Simulation summary

According to DFT-r2SCAN, dissolved Sc in Ni2Si [Pnma] (rich limits set by the pure elements or spontaneous vacancies, ignoring other compounds) (remark: this method missed its lab check) has a Q (V_Ni mechanism, equilibrium, Ni-rich, from the most stable site) of 4.15 eV and an activation energy for Ni-vacancy-mediated diffusion at equilibrium under Si-rich conditions, referenced to the most stable site of 1.93 eV.

According to DD-PBE0 on HSE06 geometries, a boron–aluminum defect pair (BC–AlSi) in 3C-SiC (3C polytype, charge -1, spin 1/2, about C3v symmetry, nucleus: Si with 3 C at 1.89 to 1.91 Å and 1 B at 1.91 Å, 1.91 Å from the atom with the most spin, mean of 3 alike) has an atomic spin population (Voronoi partitioning) of 0.017 electrons.

According to DFT-PBEsol, the band of the Hf-O stretch of O bonded to three Hf and Mo (mixed with the Mo-O stretch of O bonded to three Hf and Mo; one mode per cell) at the reacting site after the step MoCl5 → MoCl4* + Cl* on HfO2(-111) (monoclinic, clean surface) (1.3 nm² cell) (remark: the product may have lower forms) has a bond length averaged over the stretching bonds of 2.124 Å.

According to r2SCAN ΔSCF on r2SCAN+rVV10 geometries, a C atom (in C3H7Cl2HfO; bonded to 3 H and C; one of 2 alike) of the adsorbed product of the step O-HfCl3* + iPrOH → O-HfCl2(OiPr)* + HCl (earlier: HfCl4 binds at O-H and loses Cl as HCl) on OH-terminated α-cristobalite SiO2(101) bearing 4.9 single Si–OH groups per square nanometer (coverage 0.61 per nm²) (remark: not checked against measurements; the product may have lower forms) has a C 1s CLS referenced to C bonded to 3 H and C in the free iPrOH molecule, mean of 2 such atoms of -0.64 eV, an initial-state part of the C 1s shift (relative to C bonded to 3 H and C in gaseous iPrOH, a mean over 2 such atoms) of 0.27 eV and a final-state (screening) part of the C 1s shift (relative to C bonded to 3 H and C in gaseous iPrOH, a mean over 2 such atoms) of -0.91 eV.

At the optB88-vdW on rev-vdW-DF2 geometries level, an ordered monolayer of the alcohol C10H5F17O (R-OH → RO* + H*, R = 1H,1H,2H,2H-perfluorodecyl, H* on a surface anion) on clean TiO2 anatase (101) (remark: this kind of calculation missed its lab check; at one density or more, protons moved, so the layer isn't quite the equation's product) shows a grafting density giving the lowest per-molecule energy (of 2.07, 2.58 and 3.45) of 2.58 molecules/nm².

According to DFT-r2SCAN, a Ga atom (neighbours O at 1.77, 1.87, 1.88 and 2.06 Å; nearest metal Ga at 2.95 Å; 2.31 Å from the defect) at an O vacancy (charge +2; the missing O was bonded to 1 In and 2 Ga; nearest metals Ga at 2.1 Å, Ga at 2.3 Å, In at 2.4 Å, Ga at 3.1 Å and Ga at 3.2 Å) in a-InGaO (In:Ga = 1:5) (remark: such values missed their lab check; a learned potential made the glass; includes a lasting rearrangement of the glass) has a NQCC C_Q for Ga-71 of -21.2 MHz and an electric-field-gradient (EFG) asymmetry η of 0.81.

At the harmonic transition-state theory on rev-vdW-DF2 level, the reaction Ir(hfac)(CO)2* → Ir(hfac)(CO)* + CO* on Ir(211) precovered with 5.5 H per nm² (1.82 nm² cell, hfac: hexafluoroacetylacetonate) (remark: this method missed its lab check on clean surfaces' barriers; may be too fast, as any rise to the separated fragments isn't counted) shows a log10 of the forward rate coefficient in s⁻¹ at 200 °C of 12.4, a log10 of the forward rate coefficient in s⁻¹ at 300 °C of 12.5, a log10 of the forward rate coefficient in s⁻¹ at 400 °C of 12.5 and a log10 of the reactive sticking coefficient at 300 °C, neglecting site blocking by the layer of 0.0.

At the rev-vdW-DF2//r2SCAN+rVV10 level, the etch step CH3F(g) → CH (on 2 Al and 2 Ru) + F (on 1 Al) + 2 H (each on 1 Al and 2 Ru) (CH3F breaking its C-F bond) on unpassivated RuAl(110) surface (1.00 nm² cell) (remark: not checked against measurements; its electronic state is in doubt; r2SCAN+rVV10's magnetism here may be an artefact) shows a reactant adsorption energy before reaction (negative means binding) of -0.27 eV and a reaction energy referenced to the separated reactants of -2.52 eV.

At the DFT-r2SCAN level, Ru [Fm-3m] (in tension along [210], other stresses relaxed) (remark: past the first instability in r2SCAN) shows an elastic strain energy per atom under a tensile strain of 20% of 456.3 meV/atom.

According to RPBE//rev-vdW-DF2, the reaction TaH(NH3)Cp2* → Ta(NH3)Cp2* + H* on N-terminated ε-TaN(10-11) (remark: this method puts whole depositions too far uphill; an adsorbate's ring lies on the surface, and has nearly left its metal) has a ΔE_r (each adsorbed species calculated separately) of -0.23 eV.

At the RPBE//rev-vdW-DF2 level, the reaction Al(C2H5)2(hfac)* → Al(C2H5)2* + hfac* on Al/Cu-terminated η2-CuAl(001) (axes b < c < a) (hfac: hexafluoroacetylacetonate) (remark: this method puts whole depositions too far uphill) shows a ΔE_r (each adsorbed species calculated separately) of 0.44 eV.

At the harmonic transition-state theory on r2SCAN+rVV10//rev-vdW-DF2 level, NH3* + O* -> NH2* + OH* on Si/Ti-terminated Ti5Si3 (0001) (remark: the same calculation in rev-vdW-DF2 missed its lab check on barriers; run without spin, with rev-vdW-DF2's change with spin added; the program warned about an electronic state) shows a log10 of the backward rate constant in site⁻¹ s⁻¹ at 300 °C and unit coverages of 2.6.

At the DFT-HSE06 level, Ag_i migration in GaP (path: the lowest for long-range travel, charge +1) (remark: a rival form or path lies close; not checked against measurements) shows a lowest eigenvalue of the saddle-point elastic dipole tensor relative to the orientation-averaged ground state (positive for lattice expansion) of -1.7 eV, a middle principal value of the elastic dipole difference between the transition state and the orientational average of the ground state, positive for expansion of 3.4 eV and a max. principal value of the migration dipole tensor, transition state minus orientational average of the ground state (> 0 for expansion) of 3.4 eV.

At the DFT-r2SCAN level, a nitrogen–aluminum divacancy (VN–VAl) in AlN (net spin 1 μB at charge +1 and 0 μB at charge 0, in a metastable form at charge 0) (remark: such barriers missed their lab check, and real ones can be far lower) shows a nonradiative hole capture barrier in the Marcus approximation, charge state 0 before capture of 0.19 eV.

According to G0W0@ωB97X-D3(BJ)//ωB97X-D3(BJ), gaseous SiH3(OtBu) (name: (tert-butoxy)silane) has a binding energy of occupied level 1 counted down from the HOMO, degenerate levels counted once of 10.5 eV, a binding energy of occupied level 2 counted down from the HOMO, degenerate levels counted once of 11.0 eV, a binding energy of occupied level 3 counted down from the HOMO, degenerate levels counted once of 12.4 eV, a binding energy of occupied level 4 counted down from the HOMO, degenerate levels counted once of 13.1 eV, a binding energy of occupied level 5 counted down from the HOMO, degenerate levels counted once of 13.4 eV and a binding energy of occupied level 6 counted down from the HOMO, degenerate levels counted once of 13.6 eV.

At the PBEsol on HSE06 geometries level, nickel in an interstitial position (Ni_i) in alpha-Al2O3 (charge -1, spin 1/2, about C1 symmetry, nucleus: O with 4 Al at 1.81 to 2.01 Å and 1 Ni at 2.22 Å, 2.22 Å from the atom with the most spin) (remark: this charge is never the stable one) shows an isotropic ¹⁷O HFCC of -165 MHz, a uniaxial hyperfine constant b of the oxygen-17 nucleus (A∥ = a + 2b) of -8.58 MHz, an oxygen-17 quadrupole coupling constant (QCC) of 1.31 MHz and an atomic spin population (Voronoi partitioning) of 0.071 electrons.